Simulation summary

According to PBEsol on r2SCAN geometries, a single interstitial B atom in a-Ni50Ta50 (inserted into the largest voids, then relaxed, average over sites) (remark: not checked against measurements; a learned potential made the glass) has a solution energy (against bulk B) of -0.98 eV and a solution energy at the easiest hop's saddle (against bulk B) of 0.12 eV.

According to HSE06 ΔSCF, a Zn atom (bonded to 3 O at 1.88 to 1.92 Å; 5.3 Å from the defect's centre; 1.6 Å into the amorphous In3GaZn2O8 from the interface) at an In vacancy with added H (charge +1; spin moment 1 μB; 1.6 Å into the amorphous In3GaZn2O8 from the interface) in a stack of Al2O3 on In3GaZn2O8 (both amorphous) (remark: atoms' shifts narrowly missed their lab check; one small model of the interface; the mean of any spin-split line; the passivant doesn't stay bonded at the defect) has a core-level Zn 2p binding-energy shift (relative to the mean line inside the amorphous In3GaZn2O8 without the defect) of 0.79 eV.